Calculated properties

Compound & Space group & Functional & Remark & ΔEf [eV/atom] & expt. \\
\hline
C1 Ge7 & P-3m1 & DFT-PBEsol & - & 0.3 & - \\
C2 Nb1 Sc1 & R-3m & SevenNet-l3i5 (machine-learned potential) & - & -0.6 & - \\
C1 Si1 & P63/mmc & PET-OMat-S (machine-learned potential) & - & 0.5 & C1 Si1 (cubic, beta, F-43m): formation enthalpy = -65.3 kJ/mol (298.15 K) \\
Al1 Ga4 In1 N6 & Cmm2 & rVV10 & - & -0.2 & - \\
Ba4 Cl4 F1 H3 & I-42m & PBE+D3(BJ) & doubtful: it includes the strain energy of another functional's geometry & -2.1 & - \\
Co3 Mo3 Si2 Sn2 & Pm & r2SCAN+rVV10 & - & 0.0 & - \\
Ba3CdInSb4 & Cm & SevenNet-0 (machine-learned potential) & - & -0.8 & - \\
Cu3 Ni2 & C2/m & DFT-PBEsol & doubtful: it includes the strain energy of another functional's geometry & 0.0 & - \\
Cd2 Mg1 S4 Zn1 & Pm & DFT-PBEsol & - & -0.9 & - \\
Al3 As2 Sb1 & P3m1 & MACE-MPA-0 (machine-learned potential) & - & -0.4 & - \\
tetragonal double perovskite Sr2GaSbO6 & - & r2SCAN+D3(BJ) & doubtful: it includes the strain energy of another functional's geometry & -2.5 & - \\
Ga1 In1 N8 Sc4 Y2 & Pm & PET-OMAD-S+D3(BJ) (machine-learned potential) & - & -1.6 & - \\
O4 Si1 Zr1 & P2 & r2SCAN+D3(BJ)-ATM & doubtful: it includes the strain energy of another functional's geometry & -3.2 & O4 Si1 Zr1 (zircon, I41/amd): formation enthalpy = -2033.4 kJ/mol, or -3.5125 eV/atom \\
Ba2LaRuO6 & R-3 & MACE-MPA-0 (machine-learned potential) & - & -2.5 & - \\
Ge4 Se3 Te1 & R3m & PET-MAD-S 1.6 (machine-learned potential) & - & -0.1 & - \\
half-Heusler ScAuSn & - & PET-OMAD-S (machine-learned potential) & - & -0.8 & - \\